Calculated properties

PBEsol predicts that Hf-doped SrTiO₃ perovskite (1 Hf replacing Ti per 4 f.u.) ((111) film clamped to the lattice of SrRuO3, space group P1, pseudocubic axes a ≤ b ≤ c) (remark: the same calculation in PBEsol on the r2SCAN+rVV10 structure missed its lab check; for one orientation of the dopants) has a clamped-ion permittivity ε∞,a of 5.63, an optical dielectric constant along the b axis of 5.64 and a clamped-ion dielectric constant in the c direction of 5.52.
ωB97X-D3(BJ) gives gaseous Ga(Me-amd) (name: (N,N'-dimethylacetamidinato)gallium) a vibrational zero-point energy of 3.561 eV.
HSE06 predicts that interstitial Ru in hexagonal La2O3 [P-3m1] (remark: a lower state may be missing; less sure for a partly filled d or f shell; r2SCAN misplaces the host's 4f levels; the host's gap may be too narrow; this method missed its lab check) has a (+3/+4) charge transition level above the VBM of 1.13 eV, a (+3/+4) charge transition level below the CBM of 4.14 eV, a (+2/+3) charge transition level above the VBM of 1.63 eV, a (+2/+3) charge transition level below the CBM of 3.64 eV, a (+1/+2) charge transition level above the VBM of 3.39 eV and a (+1/+2) charge transition level below the CBM of 1.88 eV.
ωB97M-V//r²SCAN+rVV10 predicts that the reaction Ru(dmbd)(CO)2* + H2 → Ru(dmbd)(CO)(H2)* + CO (with the co-reactant's H-H bond parted) on a-Al₂O₃ with 7.2 OH groups per nm² after chemisorption of Ru(DMBD)(CO)₃ as Ru(DMBD)(CO)₂* with loss of CO (1.11 nm² cell) (remark: not checked against measurements; one patch of a glass that a learned potential made; the slab has a lower form) has an activation barrier from the adsorbed state of 1.39 eV, a transition-state energy relative to the separated reactants of 1.27 eV, a reaction energy from the separated reactants to the adsorbed products of 0.73 eV, a reaction energy to the fully separated products, referenced to the separated reactants of 1.05 eV and a by-product desorption energy of 0.32 eV.
PBE0-D3(BJ)//ωB97X-D3(BJ) gives gaseous SnMe(NH2) (name: amido(methyl)tin) (remark: not checked against measurements) an IE_v of 8.20 eV, an adiabatic ionization energy of 7.91 eV, a vertical electron affinity of 0.16 eV, an EA_ad of 0.38 eV and a vertical detachment energy (VDE) of the anion of 0.55 eV.
rev-vdW-DF2 predicts that MoO₂(NH) adsorbed on the Mo/N-terminated (001) surface of β-Mo₂N (remark: this method missed its lab check) has a ΔE_form (ref. Mo(s), NH₃(g), H₂O(g), H₂(g)) of -2.48 eV.
transition-state theory on optB88-vdW//r²SCAN+rVV10 predicts that the reaction O-H* + HfCp2Me2 → O-Hf(C5H5)Me2* + CpH (HfCp2Me2 = bis(cyclopentadienyl)dimethylhafnium) at a full inhibitor layer of (dimethylamino)trimethylsilane (bound by SiMe3(NMe2) + H* → SiC3H9* + C2H7N; 2.5 per nm²) on amorphous HfO2 with 6.7 OH per nm² (1.19 nm² cell, gas at 10 Pa) (remark: not checked against measurements; from a constrained structure, not a true saddle; one patch of a glass that a learned potential made; with estimated vibrations) has a log10 of the surface reaction rate constant relative to the adsorbed state, k in s⁻¹, T = 250 °C of -10.1.
RPBE//rev-vdW-DF2 gives the surface reaction CH₂NCH* → CH₂NC* + H* on the Si-terminated IrSi(011) surface (axes b < a < c) (remark: not checked against measurements) a ΔE_rxn (species adsorbed separately) of 0.02 eV.
PBE0-D3(BJ) gives gaseous BeBr2 an interatomic distance between the central beryllium atom and the bromine atom of the ligand of 1.945 Å, a q(Be) of the central atom, IAO of 1.45 e and a QTAIM charge on the central Be of 1.68 e.
CCSD(T) with measured sublimation enthalpies gives the reaction Ir(EtCp)(chd)(g) + 9/2 CH3CH2OH(g) → Ir(s) + 9/2 CH3CHO(g) + 13/2 C2H4(g) (chd: 1,3-cyclohexadiene) an enthalpy of reaction at 298 K of 4.94 eV.
r²SCAN + T-matrix and Boltzmann transport predicts that an As_N center in β-Si₃N₄ (6h N site, neutral, As relaxed off the site, 1e20 defects/cm³, averaged over directions) (remark: this method missed its lab check; may not be converged in the phonon mesh; this method makes the pure crystal's conductivity far too high) has a phonon heat conductivity at a temperature of 200 K of 101 W/(m K), a phonon heat conductivity at a temperature of 400 K of 59.5 W/(m K) and a phonon heat conductivity at a temperature of 600 K of 43.9 W/(m K).
PBEsol predicts that a Ga_Si center in fluorite-type CoSi₂ [Fm3̄m] (remark: not checked against measurements) has a one third of the trace of the isotropic elastic dipole tensor, Tr(P)/3 (positive if the defect expands the lattice) of 3.9 eV.
HSE06 (partly with r²SCAN force constants) + T-matrix and Boltzmann transport gives a S_P center in zinc blende AlP (charge +1, no free-carrier scattering, 1e20 defects/cm³) (remark: the same calculation in r2SCAN missed its lab check on dopants that give free carriers; the defect's scattering is probably a little low) a lattice thermal conductivity at room temperature with a boundary scattering length of 20 nm of 13.4 W/(m K), a lattice thermal conductivity at room temperature with a boundary scattering length of 100 nm of 33.9 W/(m K) and a lattice thermal conductivity at room temperature with a boundary scattering length of 1000 nm of 68.6 W/(m K).
r2SCAN predicts that an O atom (bonded to 3 In; 3.19 Å from the defect) at interstitial H (charge -1; as H on metal; nearest metals Ga at 1.7 Å, In at 1.9 Å, Zn at 2.2 Å, Ga at 3.0 Å and In at 3.4 Å) in amorphous oxide with a metal composition of In:Ga:Zn = 3:1:2 (remark: such values missed their lab check; a learned potential made the glass; the structure isn't a minimum in HSE06; usually not the lowest form at this charge) has a ¹⁷O NMR quadrupolar coupling parameter C_Q of 5.66 MHz and a ηQ of 0.26.
LAK on r²SCAN geometries gives a Ga atom (bonded to 5 O; 3.87 Å from the defect) at an O vacancy holding one H (charge -1; as H on metal; the missing O was bonded to 1 In, 1 Ga and 2 Zn; nearest metals Zn at 1.9 Å, Ga at 1.9 Å, In at 2.3 Å, Zn at 2.4 Å and Ga at 3.5 Å) in underdense amorphous InGaZnO₄ of density 5.53 g/cm³ (remark: such values missed their lab check; a learned potential made the glass; it may ionize in a larger cell; metals trap two of the electrons, and in HSE06 such forms are almost never as stable as charge +1; the sign means little, as η is near 1) a nuclear quadrupole coupling constant C_Q of ⁷¹Ga of 15.0 MHz.
DD-PBE0 gives interstitial H in amorphous In-Ga oxide (In:Ga = 2:1) (180-atom sample no. 7, Fermi level at the conduction band minimum, against ½H2) (remark: a learned potential made the glass; not checked against measurements) a formation energy of the most favorable site in the +1 charge state of -1.18 eV, a formation energy E_f at the most favorable site for charge -1, with the -1 state restricted to the hydride of 0.45 eV and a minimum formation energy across sites in the -1 charge state (O–H configuration with two electrons trapped nearby) of 0.43 eV.